Computed values

Compound; Space group; Case; Theory; Remark; Result
(11-20)-oriented trigonal HgSSeZn surface; P3m1; film 8.0 angstroms in thickness; rSCAN; doubtful: it includes the strain energy of another functional's geometry; surface energy 0.1 J/m²
alpha-H2NNa; -; neutral H vacancy (VH), 32-atom supercell, referenced to the pure elements; AM05; doubtful: it includes the strain energy of another functional's geometry; defect formation energy 2.6 eV
monoclinic GaIn3PSb3; Pm; -; DFT-PBEsol; -; bulk modulus 48 GPa
Cs3La2LuS6; C2/m; -; PET-OMat-S (machine-learned potential); -; "shear modulus (Hill average) 21.48 GPa; Young's modulus (Hill average) 54.14 GPa; highest zone-centre vibration of the computed cell 246.1 cm⁻¹; energy of mixing from CsLuS2 and CsLaS2 in the R-3m structure 9.814 meV/atom; Poisson's ratio (Hill average) 0.260; longitudinal speed of sound in a polycrystal 3.795 km/s"
rhombohedral Ir3MnSi4; R3; -; DFT-r2SCAN; -; calculated band gap 0.0 eV
Ag; -; thin (0001)-oriented layer, approximately 7 Å thick, with Cu on the outermost Ag sites; DFT-PBEsol; -; density of states within about 0.2 eV of the Fermi level 0.350 states/eV per atom
orthorhombic CMoNTi3; Imm2; -; PET-OMat-S (machine-learned potential); -; "shear modulus (Hill average) 69.35 GPa; Young's modulus (Hill average) 183.4 GPa; Poisson's ratio (Hill average) 0.323; longitudinal speed of sound in a polycrystal 6.812 km/s; transverse speed of sound in a polycrystal 3.485 km/s; elastic Debye temperature 496.0 K"
(100)-oriented tetragonal CoGa3 surface; P42/mnm; film 9.4 angstroms in thickness; DFT-PBE; -; surface energy 1.5 J/m²